According to r²SCAN, interstitial N at the (101) twin boundary in NiSi with the MnP structure (interstitial site of lowest energy, 1 impurity atom per 1.01 nm²) (remark: not checked against measurements) has a ΔE_seg (bulk interstitial reference in NiSi, negative = segregation favored) of -1.10 eV.